[r²SCAN] Si (Fd3̄m), Ta at an Si lattice site, negative Frank partial (vacancy type),, Burgers vector 1/3⟨111⟩, line along ⟨110⟩, fault plane (111), core structure: 5/7 ring, with every atom fourfold, one defect per 15.4 Å of line: distance from Ta to its nearest atom (in the bulk, charge 0) = 2.50 Å, Löwdin charge of Ta (in the bulk, charge 0) = 0.65 e, Hirshfeld moment of Ta (in the bulk, charge 0) = 0.65 μB, relaxation volume (in the bulk, charge 0) = 9.9 Å³